{"formula": "CH₂ coadsorbed with EtCp on Mo(110) (EtCp preadsorbed at 2.3 nm⁻²)", "case": "surface cell area 1.75 nm²", "xc": "r2SCAN+rVV10//rev-vdW-DF2", "remark": "the same calculation in rev-vdW-DF2 missed its lab check on clean surfaces; the clean surface's cell may differ in width", "change in E_ads with respect to the pristine surface (positive = less strongly bound) [eV]": 0.06}